wurtzite magnesium telluride (P6_3mc) by DFT-HSE06 -> computed widest DOS gap near the Fermi level EF 3.313 eV, computed occupied-unoccupied gap 3.313 eV [expt.: band gap 3.49 eV (β, wurtzite, direct)]